Computed values

## AlP (F-43m) with Zn on 1.56% of the Al sites (3.8×10²⁰ cm⁻³), periodic array of neutral dopants, at the undoped r2SCAN lattice, no spin-orbit coupling
LAK on r²SCAN geometries results
remark: the same calculation in HSE06 missed its lab check
theoretical change in the band gap on doping (between the host-like band edges): -0.070 eV

## wurtzite AlN (space group P63mc), Sc on Al's site next to a vacancy of N, charge -2, spin 1/2, about C1 symmetry, nucleus: Al with 3 N at 1.95 to 1.97 Å, 2.81 Å from the atom with the most spin
PBEsol on HSE06 geometries results
remark: the isotropic part lacks core polarization
isotropic ²⁷Al hyperfine coupling a: 164 MHz
axial ²⁷Al hyperfine coupling b (A∥ = a + 2b): 11.1 MHz

## monoclinic hafnia, Sn–O defect pair ($\mathrm{Sn_{Hf}}$–$\mathrm{O_{i}}$), charge +1, spin 1/2, about C1 symmetry, nucleus: O with 1 Sn at 2.03 Å, 2 Hf at 2.08 to 2.13 Å and 1 O at 2.32 Å, 2.32 Å from the atom with the most spin
HSE06 results
isotropic ¹⁷O hyperfine coupling a: -14.4 MHz
axial ¹⁷O hyperfine coupling b (A∥ = a + 2b): -12.2 MHz
quadrupole coupling eQVzz/h of ¹⁷O: -4.20 MHz
field-gradient asymmetry η: 0.38
net spin on the atom (in its Voronoi cell): 0.067 electrons
net s spin on the atom (in its PAW sphere): 0.002 electrons

## gaseous CoEt(CO)3, name: tricarbonyl(ethyl)cobalt
G0W0@ωB97X-D3(BJ)//ωB97X-D3(BJ) results
remark: not checked against measurements
binding energy of occupied level 19 (counted from the highest, with levels of like energy grouped): 24.7 eV
binding energy of occupied level 20 (counted from the highest, with levels of like energy grouped): 34.7 eV

## initially clean Ru(0001) after adsorption of 5.3 I atoms per nm², removal of one surface atom as RuI3(g), 0.76 nm² surface cell
RPBE//r²SCAN+rVV10 results
remark: not checked against measurements; an upper bound
removal energy (at the easiest site found, with any ligands taken from the surface): 7.96 eV

## clean β-Si$_3$N$_4$(0001) slab, Si atom (bonded to 3 H and Si; 2.5 Å above the adsorbate-free surface's top heavy atom) of intact adsorbed Si2H6, θ = 0.67 nm⁻²
r²SCAN ΔSCF on r²SCAN+rVV10 geometries results
remark: not checked against measurements; the surface is metastable, as it has a lower form; at best metastable, as a reacted form is lower
core-level Si 2p3/2 binding-energy shift (relative to Si bonded to 3 H and Si in gaseous Si2H6): -0.53 eV
initial-state part of the Si 2p3/2 shift (relative to Si bonded to 3 H and Si in gaseous Si2H6): 0.74 eV
final-state (screening) part of the Si 2p3/2 shift (relative to Si bonded to 3 H and Si in gaseous Si2H6): -1.27 eV

## hydroxylated wurtzite ZnO(0001) (5.6 bridging OH/nm²), Si atom (in H8NSi3; bonded to 4 H and N) of reacted trisilylamine (split into H8NSi3 (on O and Zn) and H (on Zn)), θ = 0.92 nm⁻²
HSE06 ΔSCF on r²SCAN+rVV10 geometries results
remark: not checked against measurements; the slab has an unscreened polarization field; other products may be lower
core-level Si 2p3/2 binding-energy shift (relative to Si bonded to 3 H and N in gaseous SiH3(NSi2H6)): -3.04 eV

## gallium(III) arsenide, substitutional Y impurity at the Ga site, most stable geometry for each charge state
DD-r²SCAN results
relaxation volume (charge 0): 21.1 Å³
slope of the formation energy with tensile biaxial strain in the (001) plane (charge 0): -113 meV/%
slope of the formation energy with tensile strain under uniaxial stress along [110] (charge 0): -56 meV/%

## wurtzite GaN (space group P63mc), Fe on Ga's site next to a vacancy of N, net spin 4 μB at charge +2 and 5 μB at charge +1
r2SCAN results
remark: such energies were too low in their lab check
vertical emission energy if radiative (electron capture at charge +2): 1.36 eV
vertical photoionization energy (hole release from charge +2): 1.01 eV

## AlH(CH3) adsorbed on Al/Rh-terminated RhAl(110) precovered with 7.9 CH3 per nm², 1.01 nm² cell
RPBE//rev-vdW-DF2 results
remark: the same calculation in rev-vdW-DF2 missed its lab check on clean surfaces; the surface itself rearranges; the layer rearranges into a higher form than its reference, and a lower one may exist
formation energy (against Al(s) and CH4(g)): 0.89 eV

## one H2 molecule on free-standing monolayer 1H-MoS2 with two neighbouring S vacancies in the upper face, dissociated and chemisorbed
rev-vdW-DF2 on r²SCAN+rVV10 geometries results
remark: one such state, which may not be the lowest
net spin moment: 2 μB

## 3C-silicon carbide, substitutional Al impurity at the Si site, spin magnetic moments of 1 and 0 μB in charge states 0 and -1, respectively
HISS results
remark: from an extrapolated curve; such barriers missed their lab check, and real ones can be far lower
Marcus capture barrier (electron capture at charge 0): 1.90 eV
classical capture barrier from the configuration-coordinate curves (hole capture at charge -1): 0.00 eV
Marcus capture barrier (hole capture at charge -1): 0.01 eV

## amorphous gallium zinc oxide with an atomic Ga:Zn ratio of 1:5, Zn atom (neighbours O at 1.90, 1.92 and 2.00 Å; H at 1.69 Å; nearest metal Zn at 2.77 Å; 1.69 Å from the defect) at interstitial H (charge -1; as H on metal; nearest metals Zn at 1.7 Å, Ga at 1.8 Å, Zn at 2.2 Å, Zn at 3.0 Å and Zn at 3.1 Å)
HSE06 ΔSCF on r²SCAN geometries results
remark: not checked against measurements; a learned potential made the glass; usually not the lowest form at this charge; without the cell's charged background, about 0.2 eV higher per unit of positive charge
core-level Zn 2p binding-energy shift (relative to its element's mean in the defect-free film): -0.28 eV

## O vacancy in amorphous In-Ga-Sn-Zn oxide (In:Ga:Sn:Zn = 2:1:1:2), mean across sites
DD-PBE0 results
remark: a learned potential made the glass; not checked against measurements
lowest single-hop barrier (charge +2, the vacancy moves): 0.59 eV

## glassy InGaZnO$_4$, Ga atom (with a share of the trapped electrons; neighbours O at 1.83, 1.86 and 1.87 Å; nearest metal In at 2.75 Å; 1.43 Å from the defect) at an O vacancy with one H 4.0 Å away (charge -1; as H on metal; the missing O was bonded to 1 In, 1 Ga and 1 Zn; the metals nearest to the vacant site are Ga at 1.4 Å, In at 1.7 Å, Zn at 2.2 Å, Zn at 3.3 Å and In at 3.5 Å)
r2SCAN results
remark: a learned potential made the glass; metals trap two of the electrons, and in HSE06 such forms are almost never as stable as charge +1
gain of s electrons in the atom's sphere (relative to the same atom without the defect): 0.06

## Nb$_4$N$_3$ (space group I4/mmm, tetragonal), Cl hopping between interstitial positions, Cl kicks out N and occupies its site en route, parallel to [001], the direction of fastest transport, in 1 bar HCl + 1 bar H$_2$, dilute-solution approximation, ignoring compound precipitation
RPBE + harmonic transition-state theory on rescaled r²SCAN geometries and vibrations results
remark: not checked against measurements; the small cell strains the saddle, raising its energy; a lower path may have been missed
log10 of the permeability in atoms/(m s) (100 °C): -86.5
log10 of the permeability in atoms/(m s) (400 °C): -40.2
log10 of the permeability in atoms/(m s) (800 °C): -18.7